DFT results

Within HSE06 hybrid DFT, triclinic Gd7Ni8AlO16 (P-1, no. 2) is found to have a formation energy of -2.4 eV/atom.

Within r2SCAN meta-GGA, hexagonal ScIrAs (P-62m, no. 189) is found to have a volume of 16 Å³/atom.

Cu2B2SeS3 (C2) was studied in r2SCAN meta-GGA, where its density equals 4.57 g/cm³, its energy above competing phases equals 21 meV/atom and its cohesive energy equals 4.31 eV/atom.

Within r2SCAN meta-GGA, orthorhombic NiSi2P3 (Imm2, no. 44) is found to have a formation energy of -0.3 eV/atom.

The (171) surface of Zr2CuGe4 (Cmcm) was studied in r2SCAN meta-GGA, where its surface energy equals 1.4 J/m2.

Within r2SCAN meta-GGA, Sr2Y2O5 (C2/m) is found to have a density of 4.98 g/cm³, an energy above competing phases of 55 meV/atom and a cohesive energy of 6.31 eV/atom.

rhombohedral CaHf(BO3)2 (R-3, no. 148) was studied in DD-r²SCANH with spin-orbit coupling, where its excess of the least direct gap over the band gap by DD-r2SCANH equals 0.00 eV.

Within r2SCAN meta-GGA, cubic Ti6Pt7Al16 (Fm-3m, no. 225) is found to have a density of 7.70 g/cm³, an energy above competing phases of -5 meV/atom, a cohesive energy of 5.20 eV/atom and a states at Fermi level of 0.32 per eV per atom.

Within r2SCAN meta-GGA, orthorhombic ScIrO3 (Pnma, no. 62) is found to have a density of 9.01 g/cm³, an energy above competing phases of 164 meV/atom and a cohesive energy of 6.13 eV/atom.

Within r²SCAN, harmonic, orthorhombic Ta4GaC2 (Cmcm, no. 63) is found to have a lowest optical phonon at Γ (negative if imaginary) by r2SCAN of 63 cm⁻¹, a highest phonon at Γ without the LO shift by r2SCAN of 677 cm⁻¹, a lowest phonon among the waves that double the cell (negative if imaginary) by r2SCAN of 38 cm⁻¹, a most imaginary phonon (negative, or 0 if there is none) by r2SCAN of 0 cm⁻¹, a top of the phonon spectrum by r2SCAN of 677 cm⁻¹ and a mean phonon frequency by r2SCAN of 289 cm⁻¹.

tetragonal zinc tin antimonide (ZnSnSb2) (I-42d, no. 122) was studied in HSE06 hybrid DFT, where its net magnetic moment equals 0.0 μB/atom.

Within r2SCAN meta-GGA, a neutral vacancy on the N sublattice in hexagonal ZnTi4N3 (P6_3/mmc, no. 194) (N-rich) is found to have a formation energy of 3.2 eV.